First-principles data

r2SCAN meta-GGA predicts that the (001) face of Sr8Hf3Ge5O24 [I4/mmm] has a surface energy σ of 1.2 J m⁻². r2SCAN+rVV10 gives the (112) surface of Be(NO3)2 [I-42d] (remark: may be polar) a surface energy σ of 0.4 J m⁻². r2SCAN meta-GGA predicts that the (101) face of Sr2Ni2GeP [P21] (no spin) has a surface energy σ of 1.0 J m⁻². r2SCAN meta-GGA predicts that the (10-11) surface of Cu3AuO4 [P-6m2] has a surface energy σ of 1.0 J m⁻². r2SCAN meta-GGA gives the (001) face of Sc2Co3Al9 [C2/c] (no spin) a surface energy σ of 1.9 J m⁻². r2SCAN meta-GGA gives the (110) face of Ti3Ir2SnO [Fd-3m] a surface energy σ of 1.7 J m⁻². r2SCAN+rVV10 predicts that the (0001) face of Nb10S16F3 [P3m1] has a surface energy σ of 0.2 J m⁻². r2SCAN meta-GGA gives the (114) face of La3Cu4Sn4 [Immm] (remark: perhaps lowered by a distortion) a surface energy σ of 0.9 J m⁻². r2SCAN+rVV10 gives the (01-13) face of CeThO4 [P-3m1] (remark: may be polar) a surface energy σ of 1.3 J m⁻². r2SCAN meta-GGA gives the (110) face of Cd4Te3S [I-42m] a surface energy σ of 0.3 J m⁻². r2SCAN meta-GGA gives the (001) face of La3NTe3 [Pnma] a surface energy σ of 0.3 J m⁻². r2SCAN meta-GGA predicts that the (11-20) surface of Zn2AuInS4 [R-3m] has a surface energy σ of 0.5 J m⁻².